Computed values

OH-terminated α-cristobalite SiO2(101) bearing 4.9 single Si–OH groups per square nanometer, C atom (in a molecule with no bond to the surface; bonded to 3 F and C; one of 2 alike) of intact adsorbed hexafluoroacetylacetone (enol), coverage 0.61 per nm² by HSE06 ΔSCF on r2SCAN+rVV10 geometries (remark: its lab check passed, but had no case like this) => C 1s core-level binding energy (CLBE, from the surface's pre-adsorption vacuum level, aligned to one measured peak) 299.07 eV